Calculated properties

[r2SCAN (VASP, relaxed, spin orbit: False)] In in a void of the film (site 2, with 1 Ti and 6 Si as neighbours) at a contact of amorphous Ti0.50Si0.50 on Si, sample 4: segregation energy from the bulk = -0.794 eV, shift of the electron barrier = 0.155 eV, volume added by the dopant = 26.7 Å³